Crystal	Space group	Method	Result
CuMn5(PO4)6	P1	r2SCAN+U	site moments (Cu) -1.05 μB
O₄TiV	Pmn2₁, No. 31	r2SCAN+U	site moments (V) 0.75 μB
Ni₄O₆Zn	Cmcm, No. 63	r2SCAN+U	site moments (Zn) -0.04 μB
AuCaY₂	Cmcm, No. 63	r2SCAN	site moments (Ca) 0.09 μB; site moments (Y) 0.13 μB
Ca2RhIr3Sb4	P-4m2	r2SCAN	site moments (Rh) 0.27 μB
Br₆LiMnRb₂	P3̄m1, No. 164	r2SCAN+U+rVV10	site moments (Mn) 4.16 μB; site moments (Br) -0.05 μB
C₃Ce₂Fe₁₇	R3̄m, No. 166	r2SCAN	site moments (Ce) -0.57 μB; site moments (C) -0.12 μB
I₄MgPu	P2/m, No. 10	r2SCAN+rVV10	site moments (Pu) 5.51 μB
Ge₂MnZr₂	P4/mbm, No. 127	r2SCAN	site moments (Zr) -0.22 μB; site moments (Mn) 3.60 μB
Ga₆HfV₆	Immm, No. 71	r2SCAN	site moments (Hf) -0.04 μB
C6H14ClGdN10O7	P-1	r2SCAN+rVV10	site moments (Gd) 6.89 μB
Cs3Na2NpCl9	P-3m1	r2SCAN+rVV10	site moments (Np) 2.85 μB
C₁₂H₃₄Gd₂N₂O₂₆P₄	P1̄, No. 2	r2SCAN+rVV10	site moments (Gd) 6.87 μB
C₂₄H₁₆CoN₁₀Se₂	P1̄, No. 2	r2SCAN+rVV10	site moments (Co) 2.55 μB
Cs₂La₂PaSe₆	C2/m, No. 12	r2SCAN+rVV10	site moments (Pa) 0.96 μB
Ba2NiFe10Sn2O22	P-3m1	r2SCAN+U	site moments (Ni) 1.64 μB
Ni₄Ti₁₁Zn₉	Cmmm, No. 65	r2SCAN	site moments (Ni) 0.06 μB
Cl₈H₂NaTc	C2/m, No. 12	r2SCAN+rVV10	site moments (Tc) 1.48 μB
Li2UTe3	C2/m	r2SCAN+rVV10	site moments (U) 2.21 μB
Hf₄IrMn₃	Pmmm, No. 47	r2SCAN	site moments (Ir) 0.21 μB
Au₂CrPd₅	I4/mmm, No. 139	r2SCAN	site moments (Cr) 3.63 μB; site moments (Au) 0.04 μB
YbSn(PO4)2	C2/c	r2SCAN	site moments (Yb) 0.18 μB
La2CrPd3As4	P-4m2	r2SCAN	site moments (La) 0.06 μB; site moments (Cr) 3.49 μB
CrKRbS₃	C2/c, No. 15	r2SCAN+rVV10	site moments (Cr) 2.01 μB
CeF₆NaRb₂	I4/m, No. 87	r2SCAN+U	site moments (Ce) 0.93 μB
Co₇Fe	P4/mmm, No. 123	r2SCAN	site moments (Fe) 2.99 μB
Ac₃CuMn₂O₉	P3̄m1, No. 164	r2SCAN+U	site moments (Cu) -0.62 μB; site moments (Mn) 3.02 μB
CrO₂₄Sb₃V₆	R3, No. 146	r2SCAN+U	site moments (Cr) 2.33 μB
Cl₂Cs₂EuI₂	I4/mmm, No. 139	r2SCAN+rVV10	site moments (Eu) 6.84 μB
Br₈CeRbZn₂	R3̄, No. 148	r2SCAN+U	site moments (Ce) 1.01 μB
Cd₂₃Th₆	Fm3̄m, No. 225	r2SCAN	site moments (Th) 0.17 μB
Eu₂O₆WYb	C2/m, No. 12	r2SCAN+U	site moments (Eu) 6.58 μB; site moments (Yb) -0.58 μB; site moments (W) 0.48 μB